Calculated properties

When rhombohedral Ga3Al2N4P (R3m) is calculated with r²SCAN, the V/N is 13 A^3/atom.